Within HSE06, a near-interface O vacancy in a-Al2O3/β-Ga2O3(-201) (layer: amorphous Al2O3, distance from interface 1: 1.1 Å, bonded atoms: 3 Al) (remark: one site in one model; not converged with the cell's size; a lower structure may be missing; this method missed its lab check) is found to have a U_eff = E(q+1) + E(q−1) − 2E(q) at q = +1 of -0.50 eV.
Within LAK on r2SCAN geometries, an In atom (with a share of the trapped electrons; neighbours O at 2.10, 2.13, 2.17 and 2.18 Å; nearest metal In at 2.91 Å; 2.94 Å from the defect) at interstitial H (charge -1; as a hydroxyl; nearest metals Zn at 2.5 Å, Zn at 2.6 Å, Zn at 2.7 Å, Zn at 2.8 Å and Zn at 2.9 Å) in a-InZnO (In:Zn = 1:2) (remark: such values missed their lab check, which had only other elements; a learned potential made the glass; it may ionize in a larger cell; metals trap two of the electrons, and in HSE06 such forms are almost never as stable as charge +1; includes a lasting rearrangement of the glass; the sign means little, as η is near 1) is found to have a C_Q(¹¹⁵In) of 110 MHz and an asymmetry parameter η of the electric field gradient tensor of 0.96.